a bilayer of BiTeI (Te-Bi-I from the bottom) on BiTeI (I-Bi-Te from the bottom) midway between AcB CaB and AcB AbC stacking, sites lettered from the bottom, anions in capitals by optB86b-vdW (remark: not checked against measurements; sensitive to the choice of valence shells) → energy relative to AcB CaB stacking 30.52 meV per unit cell, d<sub>int</sub> (distance between the layers' facing atomic planes) 3.222 Å